Calculated properties

- ordered InP0.5As0.5 (space group P-4m2, tetragonal), +2% (110) biaxial strain: PW91 strain energy 4.487 meV/atom, mean in-plane stress (negative in compression) 1.425 GPa
- ordered Mg0.5Cd0.5Se0.5Te0.5 (space group Pmm2, orthorhombic), at the lattice parameters of MgZnSeTe: r2SCAN lowest zone-center optical phonon frequency (negative if imaginary) 27.30 1/cm
- B1 Mn1 N2 (space group P-6m2, hexagonal): PET-OMat-S (machine-learned potential) (remark: doubtful: it includes the strain energy of another functional's geometry) E_f 0.00 eV/atom
- Al1 Bi2 Fe1 O6 (space group C2/m, monoclinic): PBE+U electronic density of states near the Fermi level (within about 0.2 eV) 0.027 states/eV per atom, spin polarisation near the Fermi level 37.91 %
- O6 Ti1 Zr2 (space group I4/mmm, tetragonal): WC calculated minimum vertical band gap 1.490 eV
- ZnSnO3 (zinc metastannate) (space group C2/m, monoclinic), +1.6% (100) biaxial strain: PBE cell length a 12.86 angstrom, cell parameter along the b axis 3.329 angstrom, c lattice constant 6.273 angstrom, mass per unit volume 5.945 g/cc, average nearest-neighbor distance 1.995 angstrom, minimum first-shell coordination distance d_min of Zn 1.946 angstrom
- Y3InGa3AlN8 (space group Pm): revPBE calculated minimum vertical band gap 1.629 eV
- CsCl-type LuAg: WC (remark: without LO-TO splitting) maximum zone-center phonon frequency (no LO-TO splitting) 122 1/cm
- KGaF4 (potassium tetrafluorogallate) (space group I-4m2, tetragonal): GW (G0W0 from PBE) calculated electronic band gap 9.43 eV
- Al1 Mn1 Ru6 (space group P4/mmm, tetragonal): PBEsol net magnetic moment μ 0.10 μB/atom
- Al8 Lu1 Mn4 (space group I4/mmm, tetragonal): PBEsol average volume per atom 14.1 Å3/atom
- Al1 Ga2 Gd1 O6 (space group R3, rhombohedral): PBEsol mass per unit volume 6.615 g/cc, average nearest-neighbor distance 1.958 angstrom, cell length a 5.161 angstrom, c lattice constant 13.70 angstrom, ⟨d⟩ from the Gd site to its 6 NNs 2.321 angstrom